First-principles data

Compound & Space group & Case & experimental value & Method & Remark & Result \\
\hline
rutile CrO2 & P42/mnm & In substituting for Cr, 1 in 8 & - & GGA-PBEsol & - & lattice constant a 4.454 Å; lattice parameter c 2.925 Å; ⟨d⟩ from the doped site to its 6 NNs 2.088 Å; volumetric strain based on volume per atom 4.037 % \\
B3 magnesia & - & - & MgO (phase not stated): electronic permittivity 2.95 (optical frequencies) & GGA-PBE & - & orientationally averaged electronic relative permittivity ε$_r$,∞ 3.030 \\
chalcopyrite CuAlSe2 & I-42d & (110) surface, 7.9 Å film & - & HSE03 & - & electron affinity 3.87 eV \\
Ga$_8$As$_7$S & Cm & dopants close together & - & PBE+D3 & doubtful: it includes the strain energy of another functional's geometry & pairwise interaction energy ΔE$_{int}$ (positive = repulsive) -0.140 eV \\